First-principles data

Calculations on SrCaTiSnO<sub>6</sub> (I-4) with MACE-MPA-0 (machine-learned potential) yield a Γ-point frequency of the computational cell's topmost phonon branch of 755.0 cm^-1. With LDA, we obtain for a (110) film of LaAu (about 10 Å thick) a near-Fermi-level density of states (DOS, window half-width ≈ 0.2 eV) of 0.923 states/eV per atom.